SiHCl3 on Si-terminated h-MoSi2(10-11) was studied in optB88-vdW//rev-vdW-DF2 (remark: the same calculation in rev-vdW-DF2 missed its lab check), where its adsorption energy (negative if bound) equals -0.52 eV and its formation energy (against HCl(g), SiH4(g) and H2(g)) equals -3.02 eV.

Within RPA+rSE@PBEsol//r²SCAN+rVV10, H2S adsorbed on H-terminated 4H-SiC(0001), with one H on each top Si atom (associative (non-dissociative) adsorption at 1.02 nm⁻²) (remark: not checked against measurements) is found to have an adsorption energy (negative if bound) of -0.10 eV.